Computed values

formula, case, functional, remark, result
bare (110) face of molybdenum, "reaction [C4H9S]* + Ru(tmm)(CO)3 → [C4H9S]Ru(tmm)(CO)2* + CO (Ru(tmm)(CO)3 = tricarbonyl(trimethylenemethane)ruthenium) at a full inhibitor layer of butanethiol (bound by BuSH → C4H9S* + ½ H2; 5.9 per nm²), 1.54 nm² cell", optB88-vdW//r²SCAN+rVV10, "not checked against measurements; from a constrained structure, not a true saddle; other bonds change too", transition-state energy (relative to the separated reactants) 3.57 eV; activation barrier (from the adsorbed state) 4.04 eV
"amorphous Si3N4 film surface with NH2 and NH site densities of 4.3 and 4.3 nm⁻², respectively", "reaction [C5H7O2]* + Hf(MeCp)2Me2 → Me* + [C5H7O2]Hf(MeCp)2Me (Hf(MeCp)2Me2 = dimethylbis(methylcyclopentadienyl)hafnium) at a full inhibitor layer of acetylacetone (enol) (bound by Hacac + NH2* → C5H7O2* + NH3; 3.4 per nm²), 1.16 nm² cell", ωB97M-V//r²SCAN+rVV10, "not checked against measurements; from a constrained structure, not a true saddle; its edge-sharing tetrahedra may be unusually reactive; one patch of a glass that a learned potential made; the slab has a lower form", transition-state energy (relative to the separated reactants) 3.39 eV; activation barrier (from the adsorbed state) 4.27 eV
bare Ru(0001), "reaction HfCl4 → HfCl3* + Cl* at a full inhibitor layer of N,N-dimethylaniline (bound by PhNMe2 → C8H10N* + ½ H2; 1.9 per nm²), less one molecule per cell,, 1.57 nm² cell", optB88-vdW//r²SCAN+rVV10, "not checked against measurements; from a constrained structure, not a true saddle", "transition-state energy (relative to the separated reactants) -2.74 eV; activation barrier (from the adsorbed state) 0.09 eV; shift of the transition-state energy by the inhibitor (inhibited less uninhibited surface, each at its best site) -0.49 eV"
bare (110) face of tungsten, "reaction MoCl5 → MoCl4* + Cl* at a full inhibitor layer of (dimethylamino)dimethyl(octyl)silane (bound by SiMe2(nOct)(NMe2) → SiC11H26N* + CH3*; 1.3 per nm²), less one molecule per cell,, 1.48 nm² cell", optB88-vdW//r²SCAN+rVV10, "not checked against measurements; from a constrained structure, not a true saddle; other bonds change too; the inhibitors move aside, over an unknown barrier", "transition-state energy (relative to the separated reactants) -5.81 eV; activation barrier (from the adsorbed state) 0.58 eV; shift of the transition-state energy by the inhibitor (inhibited less uninhibited surface, each at its best site) 0.19 eV"
bare Pt(111), "reaction MoCl5 → MoCl4* + Cl* at a full inhibitor layer of acetylacetone (enol) (bound by Hacac → C5H7O2* + ½ H2; 2.4 per nm²), less one molecule per cell,, 1.67 nm² cell", optB88-vdW//r²SCAN+rVV10, not checked against measurements, "transition-state energy (relative to the separated reactants) -2.09 eV; shift of the transition-state energy by the inhibitor (inhibited less uninhibited surface, each at its best site) 0.25 eV; reaction energy (from the separated reactants to the adsorbed products) -2.33 eV"
"silanol-terminated SiO2(101) in the α-cristobalite structure, αOH = 4.9 OH/nm² (single silanols only)", "reaction O-H* + Mn(EtCp)2 → O-Mn(EtCp)* + EtCpH (first ligand exchange), 1.63 nm² cell", RPBE//r²SCAN+rVV10, r2SCAN+rVV10 missed its lab check on barriers; a higher saddle may lie on the way; a spin crossing wasn't calculated; the gas's spin state is unsure, transition-state energy (relative to the separated reactants) 0.92 eV
m-ZrO2(-111) hydroxylated with 4.5 bridging OH nm⁻², "reaction [C4H8O]H* + MoO2Cl2 → [C4H8O]MoO2Cl* + HCl at a full inhibitor layer of butanal (bound by butanal + H* → C4H9O*; 3.0 per nm²), 1.33 nm² cell", r²SCAN+rVV10, not checked against measurements, transition-state energy (relative to the separated reactants) -1.15 eV; activation barrier (from the adsorbed state) 0.28 eV; reaction energy (from the separated reactants to the adsorbed products) -1.66 eV; reaction energy (from the separated reactants to the separated products) -1.32 eV
bare TiN(100), "reaction Ru(EtCp)2 → C14H17Ru* + H* (by C-H scission, on the surface's metal atoms; Ru(EtCp)2 = bis(ethylcyclopentadienyl)ruthenium) at a full inhibitor layer of butanethiol (bound by BuSH → C4H9S* + ½ H2; 5.6 per nm²), less one molecule per cell,, 1.78 nm² cell", optB88-vdW//r²SCAN+rVV10, "not checked against measurements; from a constrained structure, not a true saddle; the inhibitors move aside, over an unknown barrier; the reference layer relaxed to a lower form", "transition-state energy (relative to the separated reactants) 2.15 eV; activation barrier (from the adsorbed state) 2.98 eV; shift of the transition-state energy by the inhibitor (inhibited less uninhibited surface, each at its best site) 1.93 eV"
bare Cu(111), "reaction [C5H7O2]* + Ru(tmm)(CO)3 → [C5H7O2]Ru(tmm)(CO)2* + CO (Ru(tmm)(CO)3 = tricarbonyl(trimethylenemethane)ruthenium) at a full inhibitor layer of acetylacetone (enol) (bound by Hacac → C5H7O2* + ½ H2; 2.7 per nm²), 1.48 nm² cell", r²SCAN+rVV10, "not checked against measurements; from a constrained structure, not a true saddle", transition-state energy (relative to the separated reactants) 1.73 eV; activation barrier (from the adsorbed state) 2.14 eV
non-crystalline Al2O3 with 7.2 surface OH groups per square nanometer, "reaction [C2F3O2]* + MoO2Cl2 → Cl* + [C2F3O2]MoO2Cl* at a full inhibitor layer of CF3COOH (bound by CF3COOH + OH* → C2O2F3* + H2O; 3.6 per nm²), 1.11 nm² cell", optB88-vdW//r²SCAN+rVV10, not checked against measurements; one patch of a glass that a learned potential made; the slab has a lower form, transition-state energy (relative to the separated reactants) 0.57 eV; activation barrier (from the adsorbed state) 1.37 eV
non-crystalline HfO2 with 6.7 surface OH groups per square nanometer, "reaction O-H* + HfCp2Me2 → O-Hf(C5H5)Me2* + CpH (HfCp2Me2 = bis(cyclopentadienyl)dimethylhafnium) at a full inhibitor layer of trimethoxy(propyl)silane (bound by Si(nPr)(OMe)3 + H* → SiC5H13O2* + CH4O; 2.5 per nm²), 1.19 nm² cell", HSE06-D3(BJ)//r²SCAN+rVV10, "not checked against measurements; from a constrained structure, not a true saddle; one patch of a glass that a learned potential made; other bonds change too", "transition-state energy (relative to the separated reactants) 3.20 eV; activation barrier (from the adsorbed state) 3.93 eV; shift of the transition-state energy by the inhibitor (inhibited less uninhibited surface, each at its best site) 3.33 eV"
bare (0001) face of cobalt, "reaction [C6H5N]H* + Hf(NMe2)4 → [C6H5N]Hf(NMe2)3* + HNMe2 (Hf(NMe2)4 = tetrakis(dimethylamido)hafnium) at a full inhibitor layer of aniline (bound by aniline → C6H6N* + ½ H2; 2.0 per nm²), 1.47 nm² cell", rev-vdW-DF2//r²SCAN+rVV10, not checked against measurements; an unconfirmed saddle, transition-state energy (relative to the separated reactants) -0.09 eV; activation barrier (from the adsorbed state) 0.88 eV